Calculated properties

Nb3P (space group I-42m, No. 121), lattice parameters set to Mo3P values by PBEsol -> mean NN distance 2.465 Å, avg. 1NN shell distance (Nb site) 2.835 Å
NiAs-type MoN (space group P63/mmc), +4.5% shear strain between [0001] and [11-20] by PBEsol -> mean NN distance 2.117 Å, minimum distance from N to its nearest neighbors 2.117 Å, longest N bond length in the first coordination shell 2.200 Å
Ru5Si3 (space group Pbam), +2.4% uniaxial strain along [001], other dimensions held by LDA -> mean NN distance 2.424 Å, minimum distance from Si to its nearest neighbors 2.361 Å, longest Si bond length in the first coordination shell 3.076 Å
ZnPb2 (space group I4/mcm, No. 140), lattice parameters set to ZnIn2 values by PBE -> mean NN distance 2.920 Å, Pb-site bond length averaged over the 15 nearest neighbours 3.402 Å
B2NP (space group R3m, No. 160), lattice parameters set to B2NAs values by PBE -> mean NN distance 1.751 Å, P-site bond length averaged over the 4 nearest neighbours 1.948 Å
InGaS2, sheet by PBEsol -> mean NN distance 2.433 Å, z_max − z_min of the atomic positions 4.926 Å, a 3.701 Å, S-site bond length averaged over the 3 nearest neighbours 2.433 Å
wurtzite aluminum nitride, under biaxial strain of +1.5% in the (0001) plane, other dimensions fixed by r2SCAN -> mean NN distance 1.910 Å, minimum distance from N to its nearest neighbors 1.910 Å, longest N bond length in the first coordination shell 1.911 Å
WV3Si2Ge2 (space group Pm, No. 6), strained +1.5% in shear between [010] and [100] by r2SCAN -> mean NN distance 2.519 Å, minimum distance from Si to its nearest neighbors 2.499 Å, longest Si bond length in the first coordination shell 3.063 Å